compound  symmetry  case  method  remark  maximum zone-center phonon frequency (no LO-TO splitting) [cm^-1]
NiAs-type magnesium telluride  -  +1.5% biaxial strain in the (0001) plane  GGA-PBEsol  without LO-TO splitting  303
Al4N3Sb  Pmm2  -  r²SCAN  without LO-TO splitting  684
YZr2Au  #99  -  HSE  without LO-TO splitting  200
CdHg2ZnTe4  #115  +2% biaxial strain in the (110) plane, other dimensions held  Stillinger-Weber (force field)  without LO-TO splitting  247
platinum(II) sulfide  #84  -4.5% uniaxial strain along [110], other dimensions held  GFN1-xTB (tight binding)  without LO-TO splitting  407
B2PSb  #160  -  GGA-PBEsol  without LO-TO splitting  767
Ga3Al3P2Sb4  P3m1  -1.5% uniaxial strain along [11-20]  r²SCAN  without LO-TO splitting  421
H3SBr  #160  +1.5% uniaxial strain along [1-100]  optB88-vdW  without LO-TO splitting  2175